Computed values

## gaseous CrF, name: chromium monofluoride
binary-encounter-Bethe (BEB) theory on Hartree-Fock orbitals with an ωB97M-V threshold results
remark: not checked against measurements; Hartree-Fock's electronic state may differ from DFT's
k_iz (Maxwellian, T_e = 2 eV): 3.3e-16 m³/s
k_iz (Maxwellian, T_e = 3 eV): 1.8e-15 m³/s
k_iz (Maxwellian, T_e = 5 eV): 8.3e-15 m³/s
k_iz (Maxwellian, T_e = 10 eV): 3.5e-14 m³/s